Calculated properties

- KAtBr2 in R-3m: r2SCAN+rVV10 shifted to the HSE06 gap static index of refraction (electronic only) 1.82, high-frequency dielectric constant ε∞ 3.31, refractive index at 589 nm 1.90, birefringence in the long-wavelength limit 0.641, birefringence value (Δn) at λ = 589 nm 0.784, direct absorption onset at α = 1 μm⁻¹ 3.12 eV
- orthorhombic RbGdMgTe₃ in Cmcm: r2SCAN+rVV10 shortest Mg–Te bond length 2.75 Å, shortest Gd–Te bond length 3.13 Å, shortest Rb–Te bond length 3.66 Å